According to DFT-r2SCAN, Co$_{22}$Lu$_6$P (Fm-3m) has a net spin moment of 1.1 μB per atom. At the r2SCAN+rVV10 level, Br$_2$Cl$_2$Cs$_2$Cu (I4/mmm) (remark: the magnetic order is undecided) shows a net spin moment of 0.1 μB per atom. According to DFT-r2SCAN, BaCaSi$_2$Zn$_2$ (P-6m2) has a net spin moment of 0.0 μB per atom. According to DFT-r2SCAN, RuTcZr$_2$ (Fm-3m) has a net spin moment of 0.0 μB per atom. According to HSE06+D3, MgBrCl (magnesium bromide chloride) (P2$_1$/c) has a net spin moment of 0.0 μB per atom. According to DFT-PBE, Cu$_3$S$_4$Sn (Pmn2$_1$) has a net spin moment of 0.0 μB per atom. At the DFT-r2SCAN level, Ag4GaTm (P6_3mc) (remark: 4f moments left out) shows a net spin moment of 0.0 μB per atom. According to DFT-r2SCAN, Pt$_2$Tl (Fd-3m) has a net spin moment of 0.0 μB per atom. According to r2SCAN+rVV10, Br$_6$Cs$_2$Ta (Fm-3m) has a net spin moment of 0.1 μB per atom. According to DFT-PBE, C$_3$La$_2$N$_6$ (C2/m) has a net spin moment of 0.0 μB per atom. According to DFT-PBE, Co$_3$MnO$_6$ (R3) has a net spin moment of 0.1 μB per atom. At the r2SCAN+U level, Ba$_3$CoI$_2$O$_3$ (P-6m2) (remark: the magnetic order is undecided) shows a net spin moment of 0.3 μB per atom. According to PBE+U, CrCuF$_6$ (P2/c) has a net spin moment of 0.0 μB per atom. According to DFT-r2SCAN, PdS$_4$V$_2$ (I-4m2) has a net spin moment of 0.0 μB per atom. At the r2SCAN+rVV10 level, CsReO2F4 (Cm) shows a net spin moment of 0.0 μB per atom. At the DFT-PBE level, Ni6Si2B (P-62m) shows a net spin moment of 0.0 μB per atom. According to DFT-PBEsol, B$_3$BeCo$_3$Ni (Pmc2$_1$) has a net spin moment of 0.0 μB per atom. At the DFT-r2SCAN level, BiHfO6Ta (Pna2_1) shows a net spin moment of 0.0 μB per atom. According to DFT-r2SCAN, BaPS$_3$ (P2$_1$/c) has a net spin moment of 0.0 μB per atom. According to DFT-r2SCAN, Sr2NiCoO6 (C2/m) has a net spin moment of 0.0 μB per atom. According to DFT (LDA), V5S4 (I4/m) has a net spin moment of 0.0 μB per atom. At the DFT-r2SCAN level, Ni3Fe3Se5S3 (Pm) shows a net spin moment of 0.0 μB per atom. According to DFT-r2SCAN, As$_2$BaMgZn (P4$_2$/mmc) has a net spin moment of 0.0 μB per atom. At the DFT-PBE level, C$_4$NiSc$_3$ (Immm) shows a net spin moment of 0.0 μB per atom.